Computed values

Task: estimate the rev-vdW-DF2 result for an ordered monolayer of the alcohol C4H10O (R-OH → RO* + ½ H2, R = butyl) on bare Al(111) surface (remark: this kind of calculation missed its lab check).
Answer: most favourable monolayer density in terms of energy per molecule (of 3.63, 4.15 and 4.84) 3.63 molecules/nm²